Simulation summary

## Zr2Pd2AlSb (space group I-42d)
PET-OMat-S (machine-learned potential) results
bulk modulus: 117 GPa